Calculated properties

AlMn5Nb4(110) slab in P4/mmm, No. 123, 6.4 Å thick film | GGA-PBEsol | average nearest-neighbour interatomic distance 2.544 Å | film thickness measured between the outermost atomic centers 4.527 Å | minimum interatomic distance 2.490 Å
Al3BNP3(010) slab in Cm, No. 8, 7.0 Å thick film | HSE | average nearest-neighbour interatomic distance 1.934 Å | film thickness measured between the outermost atomic centers 6.463 Å | minimum interatomic distance 1.434 Å